First-principles data

A (311) slab of Ag (thickness ≈ 10 Å) was studied in r2SCAN, where its average DOS within approximately ±0.2 eV of the Fermi level equals 0.262 states/eV per atom.

Within HSEsol, Sc4Mo4Cr15Co [R3m] is found to have an average DOS within approximately ±0.4 eV of the Fermi level of 0.554 states/eV per atom.

HfTiCN [Pmm2, no. 25] was studied in PBEsol, where its average DOS within approximately ±0.4 eV of the Fermi level equals 0.279 states/eV per atom.

AlGa3NAs3 [Pmm2, no. 25] was studied in r2SCAN, where its computed maximum bandgap in the neighbourhood of the Fermi energy equals 0.286 eV and its computed energy gap between occupied and unoccupied states equals 0.286 eV.